Formula & Symmetry & System & Theory & Remark & Result \\
\hline
amorphous In-Zn oxide (In:Zn = 1:1) & - & O atom (bonded to 2 In and 2 Zn; 2.93 Å from the defect) at an O vacancy (charge 0; the missing O was bonded to 3 In and 1 Zn; nearest metals Zn at 1.8 Å, In at 2.0 Å, In at 2.5 Å, In at 2.7 Å and Zn at 2.8 Å) & LAK on r2SCAN geometries & such values missed their lab check; a learned potential made the glass & ¹⁷O quadrupolar coupling constant C_Q 1.46 MHz \\
HfZrO4 & Pc & hafnium-site iron, polar orthorhombic phase, Hf and Zr in alternate (001) planes, charge +2, spin 2, about C1 symmetry, nucleus: O with 1 Fe at 1.83 Å and 2 Zr at 2.14 to 2.22 Å, 1.83 Å from the atom with the most spin & r2SCAN on HSE06 geometries & a lower, rearranged state exists; the ground state is unsure; in a test radical the isotropic part was over 25% off the all-electron value & Fermi contact hyperfine coupling a_iso of ¹⁷O -5.31 MHz; anisotropic ¹⁷O hyperfine coupling constant b (A∥ = a + 2b) 4.04 MHz \\
silicon (100)-(2×1) with a single fluorine on each dimer atom & - & etch step (*Si)2(*SiF)SiF + HF(g) → (*Si)2SiF2 + *SiHF (HF breaking the Si-Si dimer bond), lateral cell area of 1.18 nm² & rev-vdW-DF2//r2SCAN+rVV10 & r2SCAN+rVV10 missed its lab check on barriers & activation energy E_a, referenced to the adsorbed state 1.35 eV; E_TS − E_separated reactants 1.11 eV; reverse barrier 2.58 eV; overall barrier height, max(E_j − E_i) for state j after state i 1.35 eV \\
aqueous Si–C hydrolysis by H2O in SiC or SiCO modeled as a Si(OH)2F-CH2SiH3 cluster & - & associative route in pure H₂O, 3 explicit waters in addition to the reactants & DLPNO-CCSD(T)/CBS//B3LYP-D4 plus ωB97M-V/SMD solvation & this method missed its lab check; the change with temperature is unreliable & common logarithm of the transition-state theory (TST) rate per bond per second in pure water at 80 °C -16.0; common logarithm of the transition-state theory (TST) rate per bond per second in pure water at 160 °C -12.3 \\
bare Co(0001) & - & surface Co atom (bonded to 9 Co, and to Si and Cl of the adsorbate; 0.2 Å above the adsorbate-free surface's top heavy atom) beside reacted SiCl4 (split into Cl2Si (on Co) and 2 × Cl (on Co)), coverage 1.19 per nm² & r2SCAN on r2SCAN+rVV10 geometries & other products may be lower & Bader charge on Co in the ground state 0.01 e; Co Bader charge (core-hole state, incl. hole charge) -0.07 e; on-site spin magnetic moment μ_s of Co (ground state, no core hole) 1.60 μB; local spin magnetic moment on Co in the core-hole state 0.35 μB \\
alpha-Si3N4 & P31c & Cr on Si's site, on the 6c site with 4 N neighbours at a mean 1.74 Å, in the growth that favours it most, with chemical potentials relative to the elements of -0.72 eV for Cr and -1.6 eV for Si & r2SCAN with HSE06 band edges & an unsure finite-size correction; not checked against measurements & ΔE_f(q = -3) with the Fermi energy at the VBM 16.15 eV; ΔE_f(q = -4) with the Fermi energy at the VBM 22.25 eV \\
an O vacancy near the interface of amorphous Al2O3 on amorphous InGaZnO4 & - & 1.4 Å into the amorphous Al2O3 from interface 2, total charge +1, reaction: H in the O vacancy → the vacancy + H on a nearby anion & r2SCAN & one path at one site in one model; the products have a lower arrangement; not checked against measurements & reverse barrier 1.14 eV; reaction energy 1.38 eV \\
a-InGaZnO4 (low density, 5.53 g/cc) & - & O atom (bonded to 2 In and 1 Ga at 1.84 to 2.13 Å), quenched, defect-free, sample ID 4 & r2SCAN with semicore states & such values missed their lab check; a learned potential made the glass & ¹⁷O quadrupolar coupling constant C_Q 4.56 MHz \\
4H-SiC & P63mc & As on Si's site next to interstitial N, 4H polytype, charge +1, spin 1/2, on the quasi-cubic site of Si, about C1 symmetry, nucleus: C with 1 N at 1.35 Å, 1 Si at 1.80 Å and 1 As at 1.84 Å, with the most spin & HSE06 & - & ¹³C Fermi contact term a 76.3 MHz; b(¹³C) (where A∥ = a + 2b) 66.0 MHz; integrated spin magnetization in the atom's Voronoi volume 0.670 electrons; s-orbital spin population in the atom's PAW sphere 0.023 electrons; net p-electron spin within the atom's projector augmented-wave sphere 0.358 electrons \\
the aqueous cleavage of the Ge-Si bond of GeH2(SiH3)-SiH3 (a cluster model of SiGe) by NH2O⁻ & - & 3 further explicit waters, etchant at 1 mol/L, direct path with no adduct & PBE0-D3(BJ)/SMD//B3LYP-D4 & this method missed its lab check; ωB97M-V's barriers for Ge and SiGe are far above those from measured etch rates & maximum Gibbs energy rise from the reactants or any minimum to a later transition state at 25 °C 134.3 kJ mol⁻¹; log10 of the per-bond transition state theory rate in s⁻¹ at 25 °C in 1 M etchant -10.7 \\
the gas-phase dissociation GeCl(OMe) → Ge(OMe) + Cl & - & - & B2GP-PLYP-D3(BJ)//ωB97X-D3(BJ) & not checked against measurements & dissociation energy at 0 K 4.28 eV \\
aqueous cleavage of the Si-Si bond of SiH3-SiH3 (a cluster model of silicon) by HO2⁻ (keeping its O-O bond) & - & plus 3 explicit H2O, etchant conc. 1 M, proceeding associatively & ωB97M-V/C-PCM//B3LYP-D4 & this method missed its lab check; the change with temperature is unreliable & log10 of the per-bond transition state theory rate in s⁻¹ at 80 °C in 1 M etchant 4.4 \\
amorphous gallium zinc oxide (1:1 Ga:Zn) with one O replaced by N & - & O site with Ga–O = 1.80 Å and Zn–O = 1.85, 1.96 Å before defect formation & HSE06 (relaxed in HSE06) & a learned potential made the glass; not checked against measurements, and a related check on crystals missed; one site in one model & effective U of the defect 0.45 eV \\
hydrogen interstitial near the heterointerface of an amorphous SiO2 film on amorphous InGaZnO4 & - & depth of 0.3 Å in amorphous SiO2 from interface 2, 1 O neighbor(s) in charge state +1, 1 In and 1 Zn neighbor(s) in charge state -1 & r2SCAN & one site in one model; one charge is only metastable; its depth differs with its charge; the same calculation in HSE06 missed its lab check & (+1/-1) charge transition level above the VBM of amorphous InGaZnO4 2.49 eV \\
gaseous V(NH2)2 & - & name: diamidovanadium & B2GP-PLYP-D3(BJ)//ωB97X-D3(BJ) & not checked against measurements; spin-contaminated & first vertical ionization energy 7.20 eV \\
amorphous In-Ga-Zn oxide (In:Ga:Zn = 2:3:1) & - & O atom (bonded to 3 Ga; 2.87 Å from the defect) at interstitial H (charge +1; as a hydroxyl; nearest metals Ga at 2.6 Å, In at 2.6 Å, Ga at 2.7 Å, In at 2.8 Å and In at 3.0 Å) & LAK on r2SCAN geometries & such values missed their lab check; a learned potential made the glass & ¹⁷O quadrupolar coupling constant C_Q 4.43 MHz \\
D022 VNi3 & I4/mmm & (101) top surface, current along [010], single crystal with fully diffuse surfaces & r2SCAN + a Boltzmann size-effect model & not checked against measurements; its bulk resistivity comes from a calculation that missed its lab check & thin-film resistivity at 295 K and 5 nm thickness 23.0 micro-ohm cm; thin-film resistivity at 295 K and 10 nm thickness 18.7 micro-ohm cm; thin-film resistivity at 295 K and 20 nm thickness 16.3 micro-ohm cm \\
a single Ir adatom on a free monolayer of MoS2, with one top S in 16 missing & - & unreacted with the surface & r2SCAN+rVV10 & this method missed its lab check & binding energy relative to the free atom (positive = bound) 5.45 eV \\
gaseous Al(OAc)2 & - & name: bis(acetato)aluminium & ωB97M-V//ωB97X-D3(BJ) & - & cation relaxation energy (E_relaxed − E_neutral geometry) -1.63 eV; change in anion energy upon optimization from the neutral structure (anion rearranges) -0.91 eV \\
a-HfO2 (6.7 OH/nm²) & - & (cyclopentadienyl)tris(dimethylamido)hafnium adsorbed on a full inhibitor layer of HCOOH (bound by HCOOH + OH* → CHO2* + H2O; 6.7 per nm²), lateral cell area: 1.19 nm² & rev-vdW-DF2//r2SCAN+rVV10 & not checked against measurements; one patch of a glass that a learned potential made & molecular E_ads, negative for exothermic adsorption -0.89 eV \\
the gas-phase reaction ScCp3 + HF → ScCp2F + CpH & - & - & CCSD(T)//PBE0-D3(BJ) & not checked against measurements & enthalpy change of the reaction at 298 K -93.6 kJ mol⁻¹ \\
surface reaction NH2NH_ads → NH2N_ads + H_ads on HfN(100), Hf/N termination & - & - & harmonic transition-state theory on r2SCAN+rVV10//rev-vdW-DF2 & the same calculation in rev-vdW-DF2 missed its lab check on barriers; the program warned about an electronic state & log10 of the rate constant of the forward reaction in s⁻¹ at 200 °C -5.2; log10 of the rate constant of the forward reaction in s⁻¹ at 300 °C -2.2; log10 of the rate constant of the forward reaction in s⁻¹ at 400 °C 0.0; log10 of the reverse rate coefficient in s⁻¹ per surface site at 300 °C, for unit coverages of the reacting species 0.1 \\
dissociation of adsorbed CH3C(C)CH2 into adsorbed CH2C(C)CH2 and H on Mo/N-terminated β-Mo2N(001) & - & - & rev-vdW-DF2 & this method missed its lab check & activation barrier relative to the adsorbed reactant 0.37 eV \\
gas-phase dissociative electron attachment e⁻ + dmbd → CH3CCH2⁻ + CH3CCH2 & - & parent molecule: 2,3-dimethyl-1,3-butadiene & CCSD(T)//ωB97X-D3(BJ) & not checked against measurements & minimum energy thermochemically required for the reaction at 0 K 4.01 eV \\
splitting of CH2CH* into CH2* and CH* on Al-terminated γ-TiAl(110) & - & - & r2SCAN+rVV10//rev-vdW-DF2 & not checked against measurements; the slab's lower magnetic state isn't used & ΔE_rxn (species adsorbed separately) -0.83 eV \\
gas-phase dissociative ionization e⁻ + nBuOH → nPr⁺ (rearranged) + CH2OH + 2 e⁻ & - & parent molecule: 1-butanol & ωB97M-V//ωB97X-D3(BJ) & - & minimum energy thermochemically required for the reaction at 0 K 10.70 eV \\
α-Al2O3 & R-3c & ruthenium in an interstitial position & r2SCAN & this charge state isn't settled & shortest Ru–O bond length, q = -4 2.20 Å \\
Sb adatom defect in free-standing monolayer phosphorene & - & - & r2SCAN+rVV10 & not checked against measurements & formation energy for q = 0 with μ_Sb = E(bulk Sb) 1.86 eV \\
pair of neutral Na and In atoms in vacuum & - & spin treatment: unrestricted, state: lowest found & scalar-relativistic LDA & unlike r2SCAN's & net number of unpaired spins at a separation of 0.4 Å 0.00; net number of unpaired spins at a separation of 0.9 Å 2; net number of unpaired spins at a separation of 2.6 Å 0.00 \\
dissociative electron capture by Sb(OH) in the gas phase to form Sb⁻ and OH & - & - & B2GP-PLYP-D3(BJ)//ωB97X-D3(BJ) & not checked against measurements & minimum energy thermochemically required for the reaction at 0 K 2.06 eV \\
H2S on 2×1-reconstructed Si0.5Ge0.5(100) with both atoms of each dimer capped by one Cl & - & adsorbed without dissociation, 0.82/nm² & RPA@PBEsol//r2SCAN+rVV10 & not checked against measurements; one random arrangement of the alloy & E_ad (negative values indicate attraction to the surface) -0.12 eV \\
O⁻ + CH3CO dissociation channel of isolated OAc⁻ & - & parent molecule: the neutral radical of the acetato ligand & ωB97M-V//ωB97X-D3(BJ) & not checked against measurements & dissociation energy at 0 K 6.13 eV \\